First-principles data

compound & system & method & remark & dopant or impurity segregation energy, bulk Ag substitutional site as zero (negative if trapped) [eV] \\
\hline
Te segregated at the Σ5 (210)[001] symmetric tilt grain boundary in fcc Ag & solute on the Ag site 0.7 Å away from the interface plane, boundary area of 0.75 nm² per solute atom & r2SCAN & this method missed its lab check; may depend strongly on the coverage & -0.62 \\